Co4Ge2MnV [Amm2] | r²SCAN | net magnetic moment μ 1.00 μ_B/atom
PbIn2Te3 [Immm] | r2SCAN+rVV10 | net magnetic moment μ 0.00 μ_B/atom
ordered Mg0.5Cd0.5GeP2 [I-4] | r²SCAN | net magnetic moment μ 0.00 μ_B/atom
B2Ga2Mg4Si [P-6m2] | r²SCAN | net magnetic moment μ 0.00 μ_B/atom
O12Rb2Sb2UW [C2/m] | r²SCAN | net magnetic moment μ 0.00 μ_B/atom
TcV [Pm-3m] | PBEsol | net magnetic moment μ 0.00 μ_B/atom
GeTcZr [P4/nmm] | r²SCAN | net magnetic moment μ 0.33 μ_B/atom
chalcopyrite-type LiN2P | HSE06 | net magnetic moment μ 0.00 μ_B/atom
P4PdSi3 [Pmn21] | r²SCAN | net magnetic moment μ 0.00 μ_B/atom
Pd4Be7Si [P-3m1] | r²SCAN | net magnetic moment μ 0.00 μ_B/atom
Ba7Hf4O21Zn6 [F-43m] | r²SCAN | net magnetic moment μ 0.00 μ_B/atom
Al4Fe2Ga2Ru9Ta [P-1] | r²SCAN | net magnetic moment μ 0.00 μ_B/atom
LuO6PrTe [I4] | r2SCAN0 (remark: 4f moments left out) | net magnetic moment μ 0.00 μ_B/atom
CdZnInSbTe2 [Pmn21] | r2SCAN+rVV10 | net magnetic moment μ 0.00 μ_B/atom
Ag3Mn [Pm-3m] | r²SCAN | net magnetic moment μ 0.00 μ_B/atom
F5InOZn2 [Pmn21] | r2SCAN+rVV10 | net magnetic moment μ 0.00 μ_B/atom
KCdGaAs2 [Pnma] | HSE06+D3 | net magnetic moment μ 0.00 μ_B/atom
NaO4ScZn2 [R-3m] | r²SCAN | net magnetic moment μ 0.00 μ_B/atom
ordered Cu3Sn0.5Si0.5Ta3O11 [R-3] | r2SCAN+U | net magnetic moment μ 0.00 μ_B/atom
NZr [P-3m1] | r2SCAN+rVV10 | net magnetic moment μ 0.00 μ_B/atom
AlCaSi2Sr [Pnma] | PBEsol | net magnetic moment μ 0.00 μ_B/atom
CuAu-ordered GaAs0.5P0.5 | r²SCAN | net magnetic moment μ 0.00 μ_B/atom
Nb2O9V4 [P3c1] | r2SCAN+U | net magnetic moment μ 0.00 μ_B/atom
Zr2O3 [P-4m2] | r²SCAN | net magnetic moment μ 0.00 μ_B/atom